[GGA-PBEsol] orthorhombic Ru₂PtNi (space group Pmm2): bulk modulus = 300 GPa
[PET-OMAD-S (machine-learned potential)] In2NP (space group P3m1), at 1.5 GPa: lowest optical phonon at the zone centre (negative if imaginary) = 29.11 cm⁻¹
[r²SCAN] tetragonal ZrVRu₂ (space group P4/mmm): density of states within about 0.2 eV of the Fermi level = 1.193 states/eV per atom, mean Fermi velocity = 2.201 10⁵ m/s
[LC-ωPBE] orthorhombic Cs₄Br₃I (space group Cmmm): calculated smallest direct gap = 9.945 eV, shear modulus (Hill average) = 4.94 GPa, Young's modulus (Hill average) = 12.78 GPa, Poisson's ratio (Hill average) = 0.295, longitudinal speed of sound in a polycrystal = 2.167 km/s, transverse speed of sound in a polycrystal = 1.169 km/s